{"formula": "ZrTiSn2Se8", "sg": "P3m1, #156", "case": "neutral V_Sn (site 2 of 2), 48-atom cell", "xc": "HSE06+D3(BJ)", "remark": "doubtful: the moment doesn't fit the electron count, so bands are partly filled on this k-mesh", "calculated energy of the lowest unoccupied state relative to the highest occupied state [eV]": 0.000, "total magnetic moment per cell [Bohr magnetons]": 1.5, "highest spin magnetic moment among all atomic sites [Bohr magnetons]": 0.453}
{"formula": "Cs2PtCl2Br2", "sg": "Pmm2, #25", "xc": "r²SCAN+D3(BJ)", "remark": "doubtful", "CBM effective mass [m_e]": 0.98}
{"formula": "LaNiO3", "sg": "Imma, #74", "xc": "r²SCAN", "density of states within about 0.4 eV of the Fermi energy [states/eV per atom]": 0.112, "spin polarization around the Fermi energy [%]": 91.95, "highest spin magnetic moment among all atomic sites [Bohr magnetons]": 1.008}
{"formula": "Ag2GeS3", "sg": "P21/c", "xc": "r²SCAN", "E_form [eV per atom]": -0.3, "observed": "Ag2GeS3 (Cmc21): formation enthalpy = -198 kJ/mol (298 K, EMF)"}
{"formula": "B8 BaO (10-10)", "case": "9.7 Å film", "xc": "mBEEF", "E_vac − E_CBM [eV]": 0.9, "observed": "BaO (Fm-3m): electron affinity = 1 eV"}
{"formula": "Cd8Se5Te3", "sg": "Pm, #6", "case": "neutral V_Cd (site 4 of 8), 32-atom cell, from the pure elements", "xc": "r²SCAN", "E_form [eV]": 3.3}
{"formula": "Ba5AuAg4", "sg": "P4/mmm, #123", "xc": "PET-MAD-S 1.6 (machine-learned potential)", "remark": "without LO-TO splitting", "maximum zone-center phonon frequency (no LO-TO splitting) [1/cm]": 101}
{"formula": "Li2PtF6 (100)", "sg": "P42/mnm, #136", "case": "9.3 Å film", "xc": "HSE", "calculated electronic band gap [eV]": 1.1}
{"formula": "TiNi2Al5", "case": "(100) thin film, about 8 Å thick (on the ordered crystal's own axes)", "xc": "GGA-PBEsol", "work function [eV]": 4.5}
{"formula": "ZrAuZn2", "sg": "F-43m, #216", "xc": "HSE", "calculated electronic band gap [eV]": 0.0}
{"formula": "Na3SmBr6 (11-20)", "sg": "R-3, #148", "case": "3.7 Å film", "xc": "GGA-PBEsol", "net magnetization [μB per atom]": 0.5}
{"formula": "CuBSSe", "sg": "I212121", "case": "As substituting for S, 1 in 8", "xc": "DFT-LDA", "remark": "doubtful: the moment doesn't fit the electron count, so bands are partly filled on this k-mesh", "total magnetic moment per cell [Bohr magnetons]": 0.882, "highest spin magnetic moment among all atomic sites [Bohr magnetons]": 0.250}